Crystal	Symmetry	Case	Theory	Remark	Result
ScAl2B3N6	No. 157	-	PBEsol	doubtful: the cell and its end members may not have kept one structure	enthalpy of mixing ΔH_mix from the P3m1 end members AlBN2 and ScBN2 10.96 meV per atom
Y2LuScS6	No. 12	-	LDA	-	enthalpy of mixing ΔH_mix from the Cmcm end members YLuS3 and YScS3 1.430 meV per atom
Ti3Al	No. 194	Fe incorporated on the Ti sublattice, 1 in 18	vdW-DF-cx	doubtful: the moment doesn't fit the electron count, so bands are partly filled on this k-mesh	total spin moment per cell 3.243 μ_B; largest local magnetic moment (spin contribution) 2.264 μ_B
Hf3ZrS8	R-3m	sheet, 2 layers	rMGGAC	-	computed E_g 1.8 eV
CaMgPt2Al (100)	No. 119	12.3 Å film	PBEsol	-	γ_surf 1.2 J m⁻²
V4Pt	No. 166	-	PET-MAD-S 1.6 (machine-learned potential)	-	lowest zone-centre optic mode frequency (negative when imaginary) 152.3 1/cm
Ta3Mo3C4	No. 99	-	r2SCAN+SOC	doubtful: it includes the strain energy of another functional's geometry	formation energy from the elements -0.4 eV/atom
VCo3Ga2	P4/mmm	(110) surface, 11.4 Å film	r2SCAN	-	work function 4.8 eV
Hf4CN (110)	No. 109	10.7 Å film	HSE06	doubtful: it includes the strain energy of another functional's geometry	γ_surf 2.7 J m⁻²
Ca2AgGa3Ge4	No. 21	Sn incorporated on the Ga sublattice (4-fold site), 1 in 9	PBEsol	doubtful: the k-mesh, or the interpolation on it, may be too coarse	unit-cell parameter a 6.307 angstrom; b-axis lattice constant 6.606 angstrom; lattice parameter c 9.991 angstrom
Sr6HfO8	No. 225	-	MACE-MPA-0 (machine-learned potential)	-	G_Hill 53.82 GPa; Hill-averaged Young's modulus 132.3 GPa; elastic tensor component C11 153.1 GPa; elastic tensor component C12 45.62 GPa; elastic tensor component C44 53.87 GPa; Poisson's ratio (Hill) 0.229
Cs2PbSn2Te4	No. 12	-	PBEsol	-	lowest zone-centre optic mode frequency (negative when imaginary) 33.91 1/cm